First-principles data

Within DFT-r2SCAN, an In atom (neighbours O at 2.16, 2.16, 2.16, 2.18, 2.27 and 2.38 Å; nearest metal Ga at 2.97 Å; 2.6 Å from the defect) at interstitial H (charge +1; as a hydroxyl; nearest metals In at 2.6 Å, In at 2.7 Å, Zn at 2.7 Å, Zn at 2.8 Å and Zn at 3.0 Å) in non-crystalline In–Ga–Zn oxide with [In]:[Ga]:[Zn] = 2:1:2 (remark: not checked against measurements; a learned potential made the glass; without the cell's charged background, about 0.2 eV higher per unit of positive charge; with the core hole its sign may differ) is found to have an initial-state contribution to the In 1s binding energy shift from the average over In atoms in the defect-free film of 0.22 eV and a change in the atom's initial-state In 1s binding energy on introducing the defect of 0.29 eV.
Within DFT-r2SCAN, an In atom (bonded to 6 O; to 5 O without the defect; 3.64 Å from the defect) at an O vacancy (charge 0; the missing O was bonded to 3 In; nearest metals In at 1.3 Å, In at 1.9 Å, In at 2.5 Å, In at 3.6 Å and In at 3.6 Å) in non-crystalline In–Ga–Zn oxide with [In]:[Ga]:[Zn] = 10:1:1 (remark: not checked against measurements; a learned potential made the glass; includes a lasting rearrangement of the glass; with the core hole its sign may differ) is found to have an initial-state contribution to the In 1s binding energy shift from the average over In atoms in the defect-free film of 0.17 eV and a change in the atom's initial-state In 1s binding energy on introducing the defect of -0.01 eV.
Within DFT-r2SCAN, an In atom (bonded to 5 O; 3.79 Å from the defect) at an O vacancy holding two H (charge 0; as two H on metals; the missing O was bonded to 2 In, 1 Ga and 1 Zn; nearest metals Zn at 2.0 Å, Ga at 2.4 Å, In at 2.5 Å, In at 2.5 Å and Ga at 3.3 Å) in low-density amorphous InGaZnO4 (4.75 g/cm³) (remark: not checked against measurements; a learned potential made the glass; with the core hole its sign may differ) is found to have an initial-state contribution to the In 1s binding energy shift from the average over In atoms in the defect-free film of -0.01 eV and a change in the atom's initial-state In 1s binding energy on introducing the defect of 0.08 eV.
An In atom (bonded to 5 O; 3.80 Å from the defect) at interstitial H (charge +1; as a hydroxyl; nearest metals In at 2.6 Å, In at 2.8 Å, Ga at 2.8 Å, In at 2.9 Å and Ga at 3.1 Å) in non-crystalline In–Ga–Zn oxide with [In]:[Ga]:[Zn] = 2:1:1 was studied in DFT-r2SCAN (remark: not checked against measurements; a learned potential made the glass; without the cell's charged background, about 0.2 eV higher per unit of positive charge; with the core hole its sign may differ), where its initial-state contribution to the In 1s binding energy shift from the average over In atoms in the defect-free film equals 0.14 eV and its change in the atom's initial-state In 1s binding energy on introducing the defect equals 0.14 eV.